First-principles data

When VS [Cmcm] (absolute temperature 300 K) is calculated with r2SCAN meta-GGA, the 50% thermal conductivity accumulation frequency is 95 cm⁻¹ and the 90% thermal conductivity accumulation frequency is 191 cm⁻¹. We ran r2SCAN+rVV10 on GaPSe₂S₂ [P1] (absolute temperature 300 K) and found that its 50% thermal conductivity accumulation frequency is 42 cm⁻¹ and its 90% thermal conductivity accumulation frequency is 81 cm⁻¹. When LiSr₂SiO₄F [P2₁/m] (absolute temperature 300 K) is calculated with r2SCAN meta-GGA, the 50% thermal conductivity accumulation frequency is 83 cm⁻¹ and the 90% thermal conductivity accumulation frequency is 350 cm⁻¹. We ran r2SCAN meta-GGA on Al₃CrS₆ [R3] (absolute temperature 600 K) and found that its 50% thermal conductivity accumulation frequency is 85 cm⁻¹ and its 90% thermal conductivity accumulation frequency is 188 cm⁻¹.